Simulation summary

## non-crystalline SiO2 with 4.1 surface OH groups per square nanometer, Si2Cl6 adsorbed, cell footprint 1.45 nm²
rev-vdW-DF2//r²SCAN+rVV10 results
remark: not checked against measurements; one patch of a glass that a learned potential made; the slab has a lower form
non-dissociative adsorption energy (negative if bound): -0.70 eV

## reaction of water with SiH2(SiH3)-Br (a cluster model for silicon previously etched with a halogen) that breaks the Si-Br bond in aqueous solution, associative mechanism, in pure water, 3 extra water molecules treated explicitly
B3LYP-D4/C-PCM results
remark: this method missed its lab check; rough, as its top isn't a saddle
free energy difference at 25 °C between the two points that fix the ωB97M-V barrier (upper minus lower): 27.8 kJ mol⁻¹

## aqueous-phase [PdCl2(H2O)2], square planar, S = 0
B3LYP-D4/C-PCM with no outer waters results
internuclear distance of the Pd–Cl bond: 2.290 Å
distance between palladium and the coordinated water oxygen: 2.114 Å

## reaction AlBr* + H* → Al* + HBr* on Al-terminated γ-TiAl(110)
r²SCAN+rVV10//rev-vdW-DF2 results
remark: this method puts whole depositions too far uphill; the slab's lower magnetic state isn't used
surface reaction energy ΔE, each adsorbate in its own cell: 2.78 eV

## Si(001)/SiO2 interface, Si dangling bond (backed by three Si, a model of the Pb1 centre) near the interface, 0.6 Å into the Si from interface 2, total charge 0, reaction: Si-H + HF → Si-F + H2
r²SCAN+rVV10 results
remark: one path at one site in one model; the products have a lower arrangement; not checked against measurements
barrier height for the reverse reaction: 1.94 eV
energy of the final state relative to the initial state: -0.42 eV

## gas-phase reaction TaCl4(Me-amd) → TaCl3(Me-amd) + Cl, Me-amd: N,N'-dimethylacetamidinato
a collision-limit estimate on CCSD(T)//PBE0-D3(BJ) results
remark: not checked against measurements
log10 of an upper bound on the high-pressure rate constant in s⁻¹ at 200 °C: -24.0
log10 of an upper bound on the high-pressure rate constant in s⁻¹ at 300 °C: -16.8
log10 of an upper bound on the high-pressure rate constant in s⁻¹ at 400 °C: -11.8

## As dangling bond with one As, one Ga and one In back-bond near the Al2O3/As-terminated In0.5Ga0.5As(001) interface, 1.3 Å into the In0.5Ga0.5As from interface 1, the upper As-terminated (001) face of In0.5Ga0.5As against Al2O3, total charge +1, reaction: As-H + H on an anion → bare As + H2
HISS results
remark: one path at one site in one model; the reactants have a lower arrangement; a lower spin state wasn't relaxed; not checked against measurements
forward barrier height: 1.15 eV
energy of the final state relative to the initial state: -0.26 eV

## 4H-SiC/SiO2 heterostructure formed on the polar faces (model no. 3), added F atom (bonded to 1 Si at 1.60 Å; 0.9 Å into the amorphous SiO2 from the interface at the Si face (0001) of 4H-SiC) at a Si dangling bond (backed by three C) with added F (charge 0; 0.1 Å into the amorphous SiO2 from the interface at the Si face (0001) of 4H-SiC) in a stack
HSE06 ΔSCF results
remark: atoms' shifts narrowly missed their lab check; one small model of the interface
F 1s binding energy relative to the 4H-SiC valence band maximum, calibrated to one measured line: 684.14 eV